First-principles data

crystal & symmetry & theory & result \\
\hline
Ga2Mg2BaN4 & Cm & r2SCAN meta-GGA & Ga rms displacement from equilibrium along a, ⟨u_a²⟩^(1/2), at 298 K 0.065 Å; rms displacement of Ga along the b axis at 298 K 0.063 Å; Ga c-axis RMS displacement at 298 K 0.062 Å; N rms displacement from equilibrium along a, ⟨u_a²⟩^(1/2), at 298 K 0.073 Å; rms displacement of N along the b axis at 298 K 0.068 Å; N c-axis RMS displacement at 298 K 0.074 Å \\
CuAgSr2O4 & P4/mmm & r2SCAN meta-GGA & Ag c-axis RMS displacement at 298 K 0.120 Å; root-mean-square displacement of silver perpendicular to the c axis at 298 K 0.063 Å; Sr c-axis RMS displacement at 298 K 0.076 Å; root-mean-square displacement of strontium perpendicular to the c axis at 298 K 0.080 Å; Cu c-axis RMS displacement at 298 K 0.084 Å; root-mean-square displacement of copper perpendicular to the c axis at 298 K 0.062 Å \\
ZrSe & Pnma & r2SCAN meta-GGA & Zr rms displacement from equilibrium along a, ⟨u_a²⟩^(1/2), at 298 K 0.063 Å; rms displacement of Zr along the b axis at 298 K 0.072 Å; Zr c-axis RMS displacement at 298 K 0.067 Å; Se rms displacement from equilibrium along a, ⟨u_a²⟩^(1/2), at 298 K 0.070 Å; rms displacement of Se along the b axis at 298 K 0.069 Å; Se c-axis RMS displacement at 298 K 0.071 Å \\
LiCu2BP2O10H2 & C2/c & r2SCAN meta-GGA & H rms displacement from equilibrium along a, ⟨u_a²⟩^(1/2), at 298 K 0.207 Å; rms displacement of H along the b axis at 298 K 0.229 Å; H c-axis RMS displacement at 298 K 0.151 Å; B rms displacement from equilibrium along a, ⟨u_a²⟩^(1/2), at 298 K 0.076 Å; rms displacement of B along the b axis at 298 K 0.083 Å; B c-axis RMS displacement at 298 K 0.085 Å \\
MgCu2F6 & Pnnm & r2SCAN meta-GGA & F rms displacement from equilibrium along a, ⟨u_a²⟩^(1/2), at 298 K 0.117 Å; rms displacement of F along the b axis at 298 K 0.107 Å; F c-axis RMS displacement at 298 K 0.101 Å \\
Mn3Co4Al & I4/mmm & r2SCAN meta-GGA & Mn c-axis RMS displacement at 298 K 0.058 Å; root-mean-square displacement of manganese perpendicular to the c axis at 298 K 0.057 Å; Co c-axis RMS displacement at 298 K 0.059 Å; root-mean-square displacement of cobalt perpendicular to the c axis at 298 K 0.059 Å; Al c-axis RMS displacement at 298 K 0.063 Å; root-mean-square displacement of aluminum perpendicular to the c axis at 298 K 0.064 Å \\
gamma-Na2BeF4 & Pnma & r2SCAN meta-GGA & F rms displacement from equilibrium along a, ⟨u_a²⟩^(1/2), at 298 K 0.126 Å; rms displacement of F along the b axis at 298 K 0.120 Å; F c-axis RMS displacement at 298 K 0.113 Å \\
Tl2Zr3OF12 & R-3m & r2SCAN meta-GGA & Tl c-axis RMS displacement at 298 K 0.176 Å; root-mean-square displacement of thallium perpendicular to the c axis at 298 K 0.154 Å; Zr c-axis RMS displacement at 298 K 0.081 Å; root-mean-square displacement of zirconium perpendicular to the c axis at 298 K 0.067 Å; O c-axis RMS displacement at 298 K 0.105 Å; root-mean-square displacement of oxygen perpendicular to the c axis at 298 K 0.071 Å \\
LiBr·H2O & Cmcm & r2SCAN meta-GGA & H rms displacement from equilibrium along a, ⟨u_a²⟩^(1/2), at 298 K 0.180 Å; rms displacement of H along the b axis at 298 K 0.220 Å; H c-axis RMS displacement at 298 K 0.206 Å; Br rms displacement from equilibrium along a, ⟨u_a²⟩^(1/2), at 298 K 0.133 Å; rms displacement of Br along the b axis at 298 K 0.143 Å; Br c-axis RMS displacement at 298 K 0.136 Å \\
SrLi4N2 & I41/amd & r2SCAN meta-GGA & Li c-axis RMS displacement at 298 K 0.118 Å; root-mean-square displacement of lithium perpendicular to the c axis at 298 K 0.117 Å; Sr c-axis RMS displacement at 298 K 0.082 Å; root-mean-square displacement of strontium perpendicular to the c axis at 298 K 0.098 Å; N c-axis RMS displacement at 298 K 0.094 Å; root-mean-square displacement of nitrogen perpendicular to the c axis at 298 K 0.095 Å \\
CuHo2KSe4 & Cmcm & r2SCAN+rVV10 & Cu rms displacement from equilibrium along a, ⟨u_a²⟩^(1/2), at 298 K 0.120 Å; rms displacement of Cu along the b axis at 298 K 0.120 Å; Cu c-axis RMS displacement at 298 K 0.112 Å; Se rms displacement from equilibrium along a, ⟨u_a²⟩^(1/2), at 298 K 0.088 Å; rms displacement of Se along the b axis at 298 K 0.098 Å; Se c-axis RMS displacement at 298 K 0.103 Å \\
AlTi2C & R-3m & r2SCAN meta-GGA & Ti c-axis RMS displacement at 298 K 0.059 Å; root-mean-square displacement of titanium perpendicular to the c axis at 298 K 0.057 Å; Al c-axis RMS displacement at 298 K 0.067 Å; root-mean-square displacement of aluminum perpendicular to the c axis at 298 K 0.101 Å; C c-axis RMS displacement at 298 K 0.069 Å; root-mean-square displacement of carbon perpendicular to the c axis at 298 K 0.060 Å \\
YSc5N6 & C2/m & r2SCAN meta-GGA & Y rms displacement from equilibrium along a, ⟨u_a²⟩^(1/2), at 298 K 0.052 Å; rms displacement of Y along the b axis at 298 K 0.052 Å; Y c-axis RMS displacement at 298 K 0.052 Å; Sc rms displacement from equilibrium along a, ⟨u_a²⟩^(1/2), at 298 K 0.059 Å; rms displacement of Sc along the b axis at 298 K 0.059 Å; Sc c-axis RMS displacement at 298 K 0.059 Å \\
Pd5MgP & P4/mmm & r2SCAN meta-GGA & Mg c-axis RMS displacement at 298 K 0.089 Å; root-mean-square displacement of magnesium perpendicular to the c axis at 298 K 0.090 Å; Pd c-axis RMS displacement at 298 K 0.075 Å; root-mean-square displacement of palladium perpendicular to the c axis at 298 K 0.077 Å; P c-axis RMS displacement at 298 K 0.079 Å; root-mean-square displacement of phosphorus perpendicular to the c axis at 298 K 0.070 Å \\
orthorhombic RhLaO3 & - & r2SCAN meta-GGA & O rms displacement from equilibrium along a, ⟨u_a²⟩^(1/2), at 298 K 0.085 Å; rms displacement of O along the b axis at 298 K 0.082 Å; O c-axis RMS displacement at 298 K 0.080 Å \\
NbNaSeS & P63mc & r2SCAN meta-GGA & S c-axis RMS displacement at 298 K 0.072 Å; root-mean-square displacement of sulfur perpendicular to the c axis at 298 K 0.077 Å \\